In3Al2Sb3As2 (Cm, monoclinic) / r2SCAN / atomic volume: 30 Å³/atom
BeZn3Se4 (I-42m, tetragonal) / LDA / atomic volume: 20 Å³/atom
YAgCuSn (F-43m) / rSCAN / atomic volume: 20 Å³/atom
Al3P2As (Immm, orthorhombic) / GFN1-xTB (tight binding) / atomic volume: 17 Å³/atom